Calculations on AlBN2 (space group P-6m2, no. 187) (external pressure of 2 GPa) with rVV10 yield a CBM effective mass of 0.68 mₑ.

Calculations on InHF2 (space group P4/mmm) (-2.4% biaxial strain in the (001) plane, other dimensions held) with PBEsol yield a mh* (harmonic average over directions) of 0.551 mₑ, an elastic strain energy of 16.13 meV/atom and a half-trace of the in-plane stress tensor (compression negative) of -6.969 GPa.